Calculated properties

compound  symmetry  system  method  remark  result
MgAl2WN4  P63/mmc  temperature: 300  Boltzmann equation in PET-MAD, on a structure that the potential relaxed and DFT didn't  -  mean lattice thermal conductivity at 300 K by the Boltzmann equation in a learned potential 55.63 W/(m K); lattice thermal conductivity in its best direction at 300 K by the Boltzmann equation in a learned potential 71.16 W/(m K); lattice thermal conductivity in its worst direction at 300 K by the Boltzmann equation in a learned potential 24.57 W/(m K); ratio of the best direction's lattice thermal conductivity to the worst's at 300 K by the Boltzmann equation in a learned potential 2.90; mean lattice thermal conductivity with one isotope of each element at 300 K by the Boltzmann equation in a learned potential 59.17 W/(m K); mean width of the phonons, as a share of their frequency, at 300 K by the Boltzmann equation in a learned potential 0.66 %
silver copper oxide (AgCu3O2)  R-3m, rhombohedral  temperature: 300  Boltzmann equation in PET-MAD, on a structure that the potential relaxed and DFT didn't  -  mean lattice thermal conductivity at 300 K by the Boltzmann equation in a learned potential 2.83 W/(m K); lattice thermal conductivity in its best direction at 300 K by the Boltzmann equation in a learned potential 3.38 W/(m K); lattice thermal conductivity in its worst direction at 300 K by the Boltzmann equation in a learned potential 2.55 W/(m K); ratio of the best direction's lattice thermal conductivity to the worst's at 300 K by the Boltzmann equation in a learned potential 1.32; mean lattice thermal conductivity with one isotope of each element at 300 K by the Boltzmann equation in a learned potential 2.84 W/(m K); mean width of the phonons, as a share of their frequency, at 300 K by the Boltzmann equation in a learned potential 3.13 %
cesium copper oxide (CsCuO)  Cmcm, orthorhombic  temperature: 300  Boltzmann equation in PET-MAD, on a structure that the potential relaxed and DFT didn't  -  mean lattice thermal conductivity at 300 K by the Boltzmann equation in a learned potential 1.09 W/(m K); lattice thermal conductivity in its best direction at 300 K by the Boltzmann equation in a learned potential 1.94 W/(m K); lattice thermal conductivity in its worst direction at 300 K by the Boltzmann equation in a learned potential 0.52 W/(m K); ratio of the best direction's lattice thermal conductivity to the worst's at 300 K by the Boltzmann equation in a learned potential 3.72; mean lattice thermal conductivity with one isotope of each element at 300 K by the Boltzmann equation in a learned potential 1.10 W/(m K); mean width of the phonons, as a share of their frequency, at 300 K by the Boltzmann equation in a learned potential 7.16 %
InZnPTe  R3m, rhombohedral  temperature: 300  Boltzmann equation in PET-MAD, on a structure that the potential relaxed and DFT didn't  -  mean lattice thermal conductivity at 300 K by the Boltzmann equation in a learned potential 16.83 W/(m K); lattice thermal conductivity in its best direction at 300 K by the Boltzmann equation in a learned potential 18.50 W/(m K); lattice thermal conductivity in its worst direction at 300 K by the Boltzmann equation in a learned potential 13.50 W/(m K); ratio of the best direction's lattice thermal conductivity to the worst's at 300 K by the Boltzmann equation in a learned potential 1.37; mean lattice thermal conductivity with one isotope of each element at 300 K by the Boltzmann equation in a learned potential 17.50 W/(m K); mean width of the phonons, as a share of their frequency, at 300 K by the Boltzmann equation in a learned potential 0.60 %
RbCuGeSe3  P4cc  temperature: 300  Boltzmann equation in PET-MAD, on a structure that the potential relaxed and DFT didn't  -  mean lattice thermal conductivity at 300 K by the Boltzmann equation in a learned potential 0.52 W/(m K); lattice thermal conductivity in its best direction at 300 K by the Boltzmann equation in a learned potential 0.82 W/(m K); lattice thermal conductivity in its worst direction at 300 K by the Boltzmann equation in a learned potential 0.37 W/(m K); ratio of the best direction's lattice thermal conductivity to the worst's at 300 K by the Boltzmann equation in a learned potential 2.22; mean lattice thermal conductivity with one isotope of each element at 300 K by the Boltzmann equation in a learned potential 0.52 W/(m K); mean width of the phonons, as a share of their frequency, at 300 K by the Boltzmann equation in a learned potential 4.38 %
CaPtO3  Cmcm  temperature: 300  Boltzmann equation in PET-MAD, on a structure that the potential relaxed and DFT didn't  -  mean lattice thermal conductivity at 300 K by the Boltzmann equation in a learned potential 28.51 W/(m K); mean lattice thermal conductivity with one isotope of each element at 300 K by the Boltzmann equation in a learned potential 28.96 W/(m K); mean width of the phonons, as a share of their frequency, at 300 K by the Boltzmann equation in a learned potential 0.71 %; share of the lattice thermal conductivity that is tunnelling between modes at 300 K by the Boltzmann equation in a learned potential 0.59 %; share of the heat-carrying phonons' scattering that is by four-phonon collisions at 300 K by the Boltzmann equation in a learned potential 5.3 %; free path beyond which half of the heat is carried at 300 K by the Boltzmann equation in a learned potential 50.1 nm
LiGa3N3H  P3m1  temperature: 300  Boltzmann equation in PET-MAD, on a structure that the potential relaxed and DFT didn't  -  mean lattice thermal conductivity at 300 K by the Boltzmann equation in a learned potential 43.94 W/(m K); lattice thermal conductivity in its best direction at 300 K by the Boltzmann equation in a learned potential 62.82 W/(m K); lattice thermal conductivity in its worst direction at 300 K by the Boltzmann equation in a learned potential 6.17 W/(m K); ratio of the best direction's lattice thermal conductivity to the worst's at 300 K by the Boltzmann equation in a learned potential 10.18; mean lattice thermal conductivity with one isotope of each element at 300 K by the Boltzmann equation in a learned potential 46.02 W/(m K); mean width of the phonons, as a share of their frequency, at 300 K by the Boltzmann equation in a learned potential 1.08 %
Al3Ga3SrBa3O12Te  R3, rhombohedral  temperature: 300  Boltzmann equation in PET-MAD, on a structure that the potential relaxed and DFT didn't  -  mean lattice thermal conductivity at 300 K by the Boltzmann equation in a learned potential 1.33 W/(m K); lattice thermal conductivity in its best direction at 300 K by the Boltzmann equation in a learned potential 1.59 W/(m K); lattice thermal conductivity in its worst direction at 300 K by the Boltzmann equation in a learned potential 1.20 W/(m K); ratio of the best direction's lattice thermal conductivity to the worst's at 300 K by the Boltzmann equation in a learned potential 1.33; mean lattice thermal conductivity with one isotope of each element at 300 K by the Boltzmann equation in a learned potential 1.33 W/(m K); mean width of the phonons, as a share of their frequency, at 300 K by the Boltzmann equation in a learned potential 3.26 %
magnesium nickel oxide (Mg4NiO5)  I4/m, tetragonal  temperature: 300  Boltzmann equation in PET-OMat, on a structure that the potential relaxed and DFT didn't  -  mean lattice thermal conductivity at 300 K by the Boltzmann equation in a learned potential 21.00 W/(m K); lattice thermal conductivity in its best direction at 300 K by the Boltzmann equation in a learned potential 23.08 W/(m K); lattice thermal conductivity in its worst direction at 300 K by the Boltzmann equation in a learned potential 19.95 W/(m K); ratio of the best direction's lattice thermal conductivity to the worst's at 300 K by the Boltzmann equation in a learned potential 1.16; mean lattice thermal conductivity with one isotope of each element at 300 K by the Boltzmann equation in a learned potential 21.87 W/(m K); mean width of the phonons, as a share of their frequency, at 300 K by the Boltzmann equation in a learned potential 1.11 %
MgNiO2  Fd-3m  temperature: 300  Boltzmann equation in PET-OMat, on a structure that the potential relaxed and DFT didn't  -  mean lattice thermal conductivity at 300 K by the Boltzmann equation in a learned potential 18.66 W/(m K); lattice thermal conductivity in its best direction at 300 K by the Boltzmann equation in a learned potential 18.66 W/(m K); lattice thermal conductivity in its worst direction at 300 K by the Boltzmann equation in a learned potential 18.66 W/(m K); ratio of the best direction's lattice thermal conductivity to the worst's at 300 K by the Boltzmann equation in a learned potential 1.00; mean lattice thermal conductivity with one isotope of each element at 300 K by the Boltzmann equation in a learned potential 19.20 W/(m K); mean width of the phonons, as a share of their frequency, at 300 K by the Boltzmann equation in a learned potential 1.32 %
PdSeS  P21/c  temperature: 300  Boltzmann equation in PET-MAD, on a structure that the potential relaxed and DFT didn't  -  mean lattice thermal conductivity at 300 K by the Boltzmann equation in a learned potential 11.14 W/(m K); lattice thermal conductivity in its best direction at 300 K by the Boltzmann equation in a learned potential 18.68 W/(m K); lattice thermal conductivity in its worst direction at 300 K by the Boltzmann equation in a learned potential 0.68 W/(m K); ratio of the best direction's lattice thermal conductivity to the worst's at 300 K by the Boltzmann equation in a learned potential 27.63; mean lattice thermal conductivity with one isotope of each element at 300 K by the Boltzmann equation in a learned potential 11.54 W/(m K); mean width of the phonons, as a share of their frequency, at 300 K by the Boltzmann equation in a learned potential 0.87 %
Ir2Te3  R-3c  temperature: 300  Boltzmann equation in PET-MAD, on a structure that the potential relaxed and DFT didn't  -  mean lattice thermal conductivity at 300 K by the Boltzmann equation in a learned potential 11.37 W/(m K); lattice thermal conductivity in its best direction at 300 K by the Boltzmann equation in a learned potential 12.07 W/(m K); lattice thermal conductivity in its worst direction at 300 K by the Boltzmann equation in a learned potential 11.01 W/(m K); ratio of the best direction's lattice thermal conductivity to the worst's at 300 K by the Boltzmann equation in a learned potential 1.10; mean lattice thermal conductivity with one isotope of each element at 300 K by the Boltzmann equation in a learned potential 11.65 W/(m K); mean width of the phonons, as a share of their frequency, at 300 K by the Boltzmann equation in a learned potential 0.34 %
gallium aluminum nitride (GaAl3N4)  P-43m, cubic  temperature: 300, grain: 20  Boltzmann equation in PET-MAD, on a structure that the potential relaxed and DFT didn't  -  mean lattice thermal conductivity at 300 K by the Boltzmann equation in a learned potential 119.24 W/(m K); lattice thermal conductivity in its best direction at 300 K by the Boltzmann equation in a learned potential 119.24 W/(m K); lattice thermal conductivity in its worst direction at 300 K by the Boltzmann equation in a learned potential 119.24 W/(m K); ratio of the best direction's lattice thermal conductivity to the worst's at 300 K by the Boltzmann equation in a learned potential 1.00; mean lattice thermal conductivity with one isotope of each element at 300 K by the Boltzmann equation in a learned potential 124.90 W/(m K); mean width of the phonons, as a share of their frequency, at 300 K by the Boltzmann equation in a learned potential 0.25 %
Sn2Au2Pt4Ni4Y5Lu5Sb8  I-4, tetragonal  temperature: 300  Boltzmann equation in PET-MAD, on a structure that the potential relaxed and DFT didn't  -  mean lattice thermal conductivity at 300 K by the Boltzmann equation in a learned potential 1.89 W/(m K); lattice thermal conductivity in its best direction at 300 K by the Boltzmann equation in a learned potential 2.05 W/(m K); lattice thermal conductivity in its worst direction at 300 K by the Boltzmann equation in a learned potential 1.82 W/(m K); ratio of the best direction's lattice thermal conductivity to the worst's at 300 K by the Boltzmann equation in a learned potential 1.13; mean lattice thermal conductivity with one isotope of each element at 300 K by the Boltzmann equation in a learned potential 1.90 W/(m K); mean width of the phonons, as a share of their frequency, at 300 K by the Boltzmann equation in a learned potential 1.10 %
lithium copper vanadium selenide (LiCu2VSe4)  P-42m, tetragonal  temperature: 300  Boltzmann equation in PET-MAD, on a structure that the potential relaxed and DFT didn't  -  mean lattice thermal conductivity at 300 K by the Boltzmann equation in a learned potential 5.61 W/(m K); lattice thermal conductivity in its best direction at 300 K by the Boltzmann equation in a learned potential 7.26 W/(m K); lattice thermal conductivity in its worst direction at 300 K by the Boltzmann equation in a learned potential 2.29 W/(m K); ratio of the best direction's lattice thermal conductivity to the worst's at 300 K by the Boltzmann equation in a learned potential 3.17; mean lattice thermal conductivity with one isotope of each element at 300 K by the Boltzmann equation in a learned potential 5.71 W/(m K); mean width of the phonons, as a share of their frequency, at 300 K by the Boltzmann equation in a learned potential 2.19 %
indium(III) bromide (InBr3)  Pnna, orthorhombic  temperature: 300  Boltzmann equation in PET-MAD, on a structure that the potential relaxed and DFT didn't  -  mean lattice thermal conductivity at 300 K by the Boltzmann equation in a learned potential 0.94 W/(m K); lattice thermal conductivity in its best direction at 300 K by the Boltzmann equation in a learned potential 1.10 W/(m K); lattice thermal conductivity in its worst direction at 300 K by the Boltzmann equation in a learned potential 0.73 W/(m K); ratio of the best direction's lattice thermal conductivity to the worst's at 300 K by the Boltzmann equation in a learned potential 1.50; mean lattice thermal conductivity with one isotope of each element at 300 K by the Boltzmann equation in a learned potential 0.94 W/(m K); mean width of the phonons, as a share of their frequency, at 300 K by the Boltzmann equation in a learned potential 3.96 %
SnZnHg2Cs2As4  C222, orthorhombic  temperature: 300  Boltzmann equation in PET-MAD, on a structure that the potential relaxed and DFT didn't  -  mean lattice thermal conductivity at 300 K by the Boltzmann equation in a learned potential 0.60 W/(m K); lattice thermal conductivity in its best direction at 300 K by the Boltzmann equation in a learned potential 0.85 W/(m K); lattice thermal conductivity in its worst direction at 300 K by the Boltzmann equation in a learned potential 0.24 W/(m K); ratio of the best direction's lattice thermal conductivity to the worst's at 300 K by the Boltzmann equation in a learned potential 3.47; mean lattice thermal conductivity with one isotope of each element at 300 K by the Boltzmann equation in a learned potential 0.61 W/(m K); mean width of the phonons, as a share of their frequency, at 300 K by the Boltzmann equation in a learned potential 3.31 %
CaCo2O4  Pnma  temperature: 300  Boltzmann equation in PET-MAD, on a structure that the potential relaxed and DFT didn't  -  mean lattice thermal conductivity at 300 K by the Boltzmann equation in a learned potential 28.12 W/(m K); lattice thermal conductivity in its best direction at 300 K by the Boltzmann equation in a learned potential 47.51 W/(m K); lattice thermal conductivity in its worst direction at 300 K by the Boltzmann equation in a learned potential 17.03 W/(m K); ratio of the best direction's lattice thermal conductivity to the worst's at 300 K by the Boltzmann equation in a learned potential 2.79; mean lattice thermal conductivity with one isotope of each element at 300 K by the Boltzmann equation in a learned potential 28.43 W/(m K); mean width of the phonons, as a share of their frequency, at 300 K by the Boltzmann equation in a learned potential 0.60 %
CuB3S4  C2/m, monoclinic  temperature: 300  Boltzmann equation in PET-MAD, on a structure that the potential relaxed and DFT didn't  -  mean lattice thermal conductivity at 300 K by the Boltzmann equation in a learned potential 3.14 W/(m K); lattice thermal conductivity in its best direction at 300 K by the Boltzmann equation in a learned potential 5.44 W/(m K); lattice thermal conductivity in its worst direction at 300 K by the Boltzmann equation in a learned potential 1.43 W/(m K); ratio of the best direction's lattice thermal conductivity to the worst's at 300 K by the Boltzmann equation in a learned potential 3.80; mean lattice thermal conductivity with one isotope of each element at 300 K by the Boltzmann equation in a learned potential 3.32 W/(m K); mean width of the phonons, as a share of their frequency, at 300 K by the Boltzmann equation in a learned potential 5.09 %
gallium borate (GaBO3)  P21, monoclinic  temperature: 300  Boltzmann equation in PET-MAD, on a structure that the potential relaxed and DFT didn't  -  mean lattice thermal conductivity at 300 K by the Boltzmann equation in a learned potential 10.31 W/(m K); lattice thermal conductivity in its best direction at 300 K by the Boltzmann equation in a learned potential 11.41 W/(m K); lattice thermal conductivity in its worst direction at 300 K by the Boltzmann equation in a learned potential 8.48 W/(m K); ratio of the best direction's lattice thermal conductivity to the worst's at 300 K by the Boltzmann equation in a learned potential 1.35; mean lattice thermal conductivity with one isotope of each element at 300 K by the Boltzmann equation in a learned potential 10.39 W/(m K); mean width of the phonons, as a share of their frequency, at 300 K by the Boltzmann equation in a learned potential 1.58 %
zinc gallium tin nitride (ZnGa2SnN4)  I-42m, tetragonal  temperature: 300  Boltzmann equation in PET-MAD, on a structure that the potential relaxed and DFT didn't  -  mean lattice thermal conductivity at 300 K by the Boltzmann equation in a learned potential 71.49 W/(m K); lattice thermal conductivity in its best direction at 300 K by the Boltzmann equation in a learned potential 72.62 W/(m K); lattice thermal conductivity in its worst direction at 300 K by the Boltzmann equation in a learned potential 69.22 W/(m K); ratio of the best direction's lattice thermal conductivity to the worst's at 300 K by the Boltzmann equation in a learned potential 1.05; mean lattice thermal conductivity with one isotope of each element at 300 K by the Boltzmann equation in a learned potential 83.25 W/(m K); mean width of the phonons, as a share of their frequency, at 300 K by the Boltzmann equation in a learned potential 0.31 %
zinc aluminum rhodium oxide (ZnAlRhO4)  P4122, tetragonal  temperature: 300  Boltzmann equation in PET-MAD, on a structure that the potential relaxed and DFT didn't  -  mean lattice thermal conductivity at 300 K by the Boltzmann equation in a learned potential 29.99 W/(m K); lattice thermal conductivity in its best direction at 300 K by the Boltzmann equation in a learned potential 30.34 W/(m K); lattice thermal conductivity in its worst direction at 300 K by the Boltzmann equation in a learned potential 29.82 W/(m K); ratio of the best direction's lattice thermal conductivity to the worst's at 300 K by the Boltzmann equation in a learned potential 1.02; mean lattice thermal conductivity with one isotope of each element at 300 K by the Boltzmann equation in a learned potential 30.61 W/(m K); mean width of the phonons, as a share of their frequency, at 300 K by the Boltzmann equation in a learned potential 0.73 %
NiPtO2  Pmmm  temperature: 300  Boltzmann equation in PET-MAD, on a structure that the potential relaxed and DFT didn't  -  mean lattice thermal conductivity at 300 K by the Boltzmann equation in a learned potential 119.16 W/(m K); lattice thermal conductivity in its best direction at 300 K by the Boltzmann equation in a learned potential 143.15 W/(m K); lattice thermal conductivity in its worst direction at 300 K by the Boltzmann equation in a learned potential 92.51 W/(m K); ratio of the best direction's lattice thermal conductivity to the worst's at 300 K by the Boltzmann equation in a learned potential 1.55; mean lattice thermal conductivity with one isotope of each element at 300 K by the Boltzmann equation in a learned potential 129.19 W/(m K); mean width of the phonons, as a share of their frequency, at 300 K by the Boltzmann equation in a learned potential 0.33 %
nickel stannate (NiSnO3)  R-3, rhombohedral  temperature: 300  Boltzmann equation in PET-OMat, on a structure that the potential relaxed and DFT didn't  -  mean lattice thermal conductivity at 300 K by the Boltzmann equation in a learned potential 10.97 W/(m K); lattice thermal conductivity in its best direction at 300 K by the Boltzmann equation in a learned potential 11.25 W/(m K); lattice thermal conductivity in its worst direction at 300 K by the Boltzmann equation in a learned potential 10.83 W/(m K); ratio of the best direction's lattice thermal conductivity to the worst's at 300 K by the Boltzmann equation in a learned potential 1.04; mean lattice thermal conductivity with one isotope of each element at 300 K by the Boltzmann equation in a learned potential 11.18 W/(m K); mean width of the phonons, as a share of their frequency, at 300 K by the Boltzmann equation in a learned potential 1.61 %
copper gold vanadium selenide (Cu2AuVSe4)  P31, trigonal  temperature: 300  Boltzmann equation in PET-MAD, on a structure that the potential relaxed and DFT didn't  -  mean lattice thermal conductivity at 300 K by the Boltzmann equation in a learned potential 0.81 W/(m K); lattice thermal conductivity in its best direction at 300 K by the Boltzmann equation in a learned potential 1.04 W/(m K); lattice thermal conductivity in its worst direction at 300 K by the Boltzmann equation in a learned potential 0.70 W/(m K); ratio of the best direction's lattice thermal conductivity to the worst's at 300 K by the Boltzmann equation in a learned potential 1.49; mean lattice thermal conductivity with one isotope of each element at 300 K by the Boltzmann equation in a learned potential 0.81 W/(m K); mean width of the phonons, as a share of their frequency, at 300 K by the Boltzmann equation in a learned potential 3.58 %
ScYTe2Se2  C2/c, monoclinic  temperature: 300  Boltzmann equation in PET-MAD, on a structure that the potential relaxed and DFT didn't  -  mean lattice thermal conductivity at 300 K by the Boltzmann equation in a learned potential 0.79 W/(m K); lattice thermal conductivity in its best direction at 300 K by the Boltzmann equation in a learned potential 1.04 W/(m K); lattice thermal conductivity in its worst direction at 300 K by the Boltzmann equation in a learned potential 0.59 W/(m K); ratio of the best direction's lattice thermal conductivity to the worst's at 300 K by the Boltzmann equation in a learned potential 1.76; mean lattice thermal conductivity with one isotope of each element at 300 K by the Boltzmann equation in a learned potential 0.80 W/(m K); mean width of the phonons, as a share of their frequency, at 300 K by the Boltzmann equation in a learned potential 4.51 %
CuWO4  P-1  temperature: 300  Boltzmann equation in PET-OMat, on a structure that the potential relaxed and DFT didn't  -  mean lattice thermal conductivity at 300 K by the Boltzmann equation in a learned potential 6.63 W/(m K); lattice thermal conductivity in its best direction at 300 K by the Boltzmann equation in a learned potential 10.04 W/(m K); lattice thermal conductivity in its worst direction at 300 K by the Boltzmann equation in a learned potential 2.76 W/(m K); ratio of the best direction's lattice thermal conductivity to the worst's at 300 K by the Boltzmann equation in a learned potential 3.64; mean lattice thermal conductivity with one isotope of each element at 300 K by the Boltzmann equation in a learned potential 6.68 W/(m K); mean width of the phonons, as a share of their frequency, at 300 K by the Boltzmann equation in a learned potential 1.61 %
indium gallium nitride (InGaN2)  P-4m2, tetragonal  temperature: 300  Boltzmann equation in PET-MAD, on a structure that the potential relaxed and DFT didn't  -  mean lattice thermal conductivity at 300 K by the Boltzmann equation in a learned potential 93.82 W/(m K); lattice thermal conductivity in its best direction at 300 K by the Boltzmann equation in a learned potential 102.91 W/(m K); lattice thermal conductivity in its worst direction at 300 K by the Boltzmann equation in a learned potential 75.64 W/(m K); ratio of the best direction's lattice thermal conductivity to the worst's at 300 K by the Boltzmann equation in a learned potential 1.36; mean lattice thermal conductivity with one isotope of each element at 300 K by the Boltzmann equation in a learned potential 100.30 W/(m K); mean width of the phonons, as a share of their frequency, at 300 K by the Boltzmann equation in a learned potential 0.30 %
zinc tungsten oxide (Zn2W3O8)  P63mc, hexagonal  temperature: 300, grain: 50  Boltzmann equation in PET-MAD, on a structure that the potential relaxed and DFT didn't  -  mean lattice thermal conductivity at 300 K by the Boltzmann equation in a learned potential 12.14 W/(m K); lattice thermal conductivity in its best direction at 300 K by the Boltzmann equation in a learned potential 14.52 W/(m K); lattice thermal conductivity in its worst direction at 300 K by the Boltzmann equation in a learned potential 7.38 W/(m K); ratio of the best direction's lattice thermal conductivity to the worst's at 300 K by the Boltzmann equation in a learned potential 1.97; mean lattice thermal conductivity with one isotope of each element at 300 K by the Boltzmann equation in a learned potential 12.30 W/(m K); mean width of the phonons, as a share of their frequency, at 300 K by the Boltzmann equation in a learned potential 1.07 %
lithium strontium nitride (LiSrN)  Pnma, orthorhombic  temperature: 300  Boltzmann equation in PET-MAD, on a structure that the potential relaxed and DFT didn't  -  mean lattice thermal conductivity at 300 K by the Boltzmann equation in a learned potential 4.43 W/(m K); lattice thermal conductivity in its best direction at 300 K by the Boltzmann equation in a learned potential 4.81 W/(m K); lattice thermal conductivity in its worst direction at 300 K by the Boltzmann equation in a learned potential 3.83 W/(m K); ratio of the best direction's lattice thermal conductivity to the worst's at 300 K by the Boltzmann equation in a learned potential 1.26; mean lattice thermal conductivity with one isotope of each element at 300 K by the Boltzmann equation in a learned potential 4.47 W/(m K); mean width of the phonons, as a share of their frequency, at 300 K by the Boltzmann equation in a learned potential 2.00 %
samarium orthoaluminate (SmAlO3)  Pnma, orthorhombic  temperature: 300  Boltzmann equation in PET-OMat, on a structure that the potential relaxed and DFT didn't  -  mean lattice thermal conductivity at 300 K by the Boltzmann equation in a learned potential 8.22 W/(m K); lattice thermal conductivity in its best direction at 300 K by the Boltzmann equation in a learned potential 9.43 W/(m K); lattice thermal conductivity in its worst direction at 300 K by the Boltzmann equation in a learned potential 7.12 W/(m K); ratio of the best direction's lattice thermal conductivity to the worst's at 300 K by the Boltzmann equation in a learned potential 1.33; mean lattice thermal conductivity with one isotope of each element at 300 K by the Boltzmann equation in a learned potential 8.32 W/(m K); mean width of the phonons, as a share of their frequency, at 300 K by the Boltzmann equation in a learned potential 2.04 %
Fe4Sb2O9  Pbam, orthorhombic  temperature: 300  Boltzmann equation in PET-OMat, on a structure that the potential relaxed and DFT didn't  without scattering by spins  mean lattice thermal conductivity at 300 K by the Boltzmann equation in a learned potential 4.81 W/(m K); lattice thermal conductivity in its best direction at 300 K by the Boltzmann equation in a learned potential 5.28 W/(m K); lattice thermal conductivity in its worst direction at 300 K by the Boltzmann equation in a learned potential 3.96 W/(m K); ratio of the best direction's lattice thermal conductivity to the worst's at 300 K by the Boltzmann equation in a learned potential 1.33; mean lattice thermal conductivity with one isotope of each element at 300 K by the Boltzmann equation in a learned potential 4.82 W/(m K); lattice thermal conductivity along a at 300 K by the Boltzmann equation in a learned potential 3.96 W/(m K)